RPBE predicts that the N–vacancy complex in hexagonal Co (cobalt) (P6₃/mmc, No. 194) (FM, N coordinated by 5 Co) has a shortest N-Co distance of 1.83 Å and a distance of N from the nearest ideal Co site (a vacated one) of 1.68 Å.